α-aluminum oxide (R3̄c), nearest-neighbor V_{Al}–Cl_{O} pair, charge -1, spin 1/2, about C1 symmetry, nucleus: Al with 6 O at 1.82 to 1.99 Å, 1.93 Å from the atom with the most spin by DD-PBE0 on HSE06 geometries (remark: the sign means little, as η is near 1) -> quadrupole coupling eQVzz/h of ²⁷Al 3.04 MHz
aluminum nitride (AlN), As_{Al} defect, charge +1, spin 1/2, about Cs symmetry, nucleus: Al with 4 N at 1.87 to 1.89 Å, 1.88 Å from the atom with the most spin, mean of 2 alike by DD-PBE0 on HSE06 geometries (remark: this charge is never the stable one) -> quadrupole coupling eQVzz/h of ²⁷Al -2.88 MHz, net spin on the atom (in its Voronoi cell) 0.005 electrons